crystal  symmetry  theory  remark  result
AlYO₃  R-3, #148  r2SCAN  -  hole effective mass (harmonic mean over directions) 1.706 m₀
HfTeS₄  C2/m, #12  GLLB-SC  -  hole effective mass (harmonic mean over directions) 0.365 m₀
YScNb₂O₈  I-4, #82  HLE17  -  hole effective mass (harmonic mean over directions) 2.243 m₀
Cs2K2ZnSb2  R-3m  PBEsol  -  hole effective mass (harmonic mean over directions) 1.365 m₀; modulus of rigidity (Hill average) 6.15 GPa; Hill Young's modulus EH 15.70 GPa; elastic modulus C11 20.99 GPa; elastic modulus C12 7.93 GPa
Sr₅Se₄Te  I4/m, #87  PBEsol  -  hole effective mass (harmonic mean over directions) 0.392 m₀
Sn₂Pb₃Se₆  C2, #5  HSE06  doubtful  hole effective mass (harmonic mean over directions) 0.425 m₀
NaLa₂InTe₄  P2/m, #10  PBEsol  doubtful: the gap is so narrow that the bands may be inverted  hole effective mass (harmonic mean over directions) 0.251 m₀
Cu₂GaBSe₄  I-4, #82  WC  -  hole effective mass (harmonic mean over directions) 0.366 m₀
HInSe₂  R3m, #160  r2SCAN  -  hole effective mass (harmonic mean over directions) 0.787 m₀
Bi₄Se₄ICl₃  Cm, #8  r²SCAN+D3(BJ)  -  hole effective mass (harmonic mean over directions) 1.240 m₀; frequency of the highest optical mode at Γ in the computed cell 205.7 cm-1; mixing enthalpy with respect to P63mc BiSeI and P63mc BiSeCl 4.056 meV per atom
AlScGe₂O₇  C2, #5  r2SCAN  -  hole effective mass (harmonic mean over directions) 3.432 m₀
LiPbBr₃  P2₁/m, #11  r2SCAN  -  hole effective mass (harmonic mean over directions) 2.114 m₀; frequency of the highest optical mode at Γ in the computed cell 338.1 cm-1
KBaSb  F-43m  TASK  doubtful  hole effective mass (harmonic mean over directions) 1.385 m₀
Zn₃MoO₆  R-3, #148  r2SCAN  -  hole effective mass (harmonic mean over directions) 2.630 m₀
ZnAlPO  Pca2₁, #29  AK13  -  hole effective mass (harmonic mean over directions) 1.015 m₀
In2AlP2As  I-4m2  SCAN  -  hole effective mass (harmonic mean over directions) 0.195 m₀
PbZnSe2  Cm  r2SCAN  -  hole effective mass (harmonic mean over directions) 0.446 m₀
Zn₄TeS₃  Pm, #6  optB86b-vdW  -  hole effective mass (harmonic mean over directions) 0.322 m₀
Mg3CdO4  C2/m  r2SCAN  -  hole effective mass (harmonic mean over directions) 1.232 m₀
CdAl₂SeTe₃  P1, #1  LDA  -  hole effective mass (harmonic mean over directions) 0.312 m₀
InAl₃BN₅  R3m, #160  r2SCAN  -  hole effective mass (harmonic mean over directions) 0.736 m₀
RbKZn2F6  Fm-3m  HLE17  doubtful  hole effective mass (harmonic mean over directions) 1.341 m₀
GaRhF6  R-3  r²SCAN+SOC  doubtful  hole effective mass (harmonic mean over directions) 7.890 m₀
InS₃  P1, #1  r²SCAN+D3(BJ)  -  hole effective mass (harmonic mean over directions) 1.847 m₀; frequency of the highest optical mode at Γ in the computed cell 463.2 cm-1
LiNbOsGe  F-43m  LDA  doubtful: the gap is so narrow that the bands may be inverted  hole effective mass (harmonic mean over directions) 0.470 m₀
Ca₃S₂Se  P-3m1, #164  PBEsol  -  hole effective mass (harmonic mean over directions) 0.469 m₀; modulus of rigidity (Hill average) 39.46 GPa; Hill Young's modulus EH 96.59 GPa; elastic modulus C11 108.1 GPa; elastic modulus C12 29.65 GPa
TeSeO4  C2221  r²SCAN+D3(BJ)-ATM  -  hole effective mass (harmonic mean over directions) 2.251 m₀
Cd₃Zn₂Te₅  Imm2, #44  r²SCAN+D3(BJ)-ATM  -  hole effective mass (harmonic mean over directions) 0.251 m₀
Na3AuSe2  R-3c  r2SCAN  -  hole effective mass (harmonic mean over directions) 1.039 m₀
MgZnIn₄O₈  F-43m, #216  PBEsol  doubtful  hole effective mass (harmonic mean over directions) 1.587 m₀
SrBO₃  P1, #1  LAK  doubtful  hole effective mass (harmonic mean over directions) 3.188 m₀
BaZrAs₂O₈  P-3m1, #164  mBJ  -  hole effective mass (harmonic mean over directions) 2.551 m₀